[rev-vdW-DF2] the reaction MoBr3* → MoBr2* + Br* on Si-terminated Mo5Si3(110): d(Mo–Br) at the transition state for the bond being cleaved = 4.01 Å, ν‡ (magnitude of the imaginary frequency, fixed slab) = 31 cm-1, net Bader charge of the adsorbate at the transition state = -1.11 e, ZPE difference between transition state and initial state = 0.00 eV
[rev-vdW-DF2] loss of one Br atom from adsorbed MoO2Br2 to the Mo(321) surface, leaving MoO2Br* and Br*, at an oxygen precoverage of 10.8 atoms per nm², 1.11 nm² of surface per periodic cell (remark: the layer rearranges into a higher form than its reference, and a lower one may exist): d(Mo–Br) at the transition state for the bond being cleaved = 3.92 Å, ν‡ (magnitude of the imaginary frequency, fixed slab) = 42 cm-1, net Bader charge of the adsorbate at the transition state = -1.91 e, ZPE difference between transition state and initial state = -0.01 eV